monoclinic AgPCO (P21/m, No. 11) was studied in DFT-LDA, where its bulk modulus B0 equals 15 GPa.

KIn3As2Te2 (P-4m2) was studied in optB86b-vdW (remark: doubtful: it includes the strain energy of another functional's geometry), where its formation energy equals -0.4 eV atom⁻¹.

tetragonal K2SrIn (P4/mmm, No. 123) was studied in r2SCAN meta-GGA, where its ρ0λ along c equals 23.04 10⁻¹⁶ Ω m².

orthorhombic Zn2OS (Pmmn, No. 59) was studied in r2SCAN meta-GGA, where its effective mass of electrons equals 0.26 m0.

Within r2SCAN meta-GGA, monoclinic In4SiO8 (C2/m, No. 12) (remark: without LO-TO splitting) is found to have a highest-frequency Γ mode without LO–TO splitting of 898 cm^-1.

Within PET-OMAD-S+D3(BJ) (machine-learned potential), Cd4Zn2Se3STe2 (C2) is found to have a formation energy of -0.5 eV atom⁻¹.

Within HSE06 hybrid DFT, monoclinic Rb2TiF4Cl2 (C2/m, No. 12) is found to have a calculated E_gap of 5.0 eV.

tetragonal MgAl2Te4 (P4/nbm, No. 125) was studied in DFT (PBEsol), where its lowest ω_opt(Γ) (< 0 if imaginary) equals -69.58 cm^-1.